Mn3Al5 in #139 was studied in PET-OMATPES, in a cluster expansion on structures that the potential relaxed and DFT didn't, where its ordering energy by a learned potential's cluster expansion equals 109 meV per atom.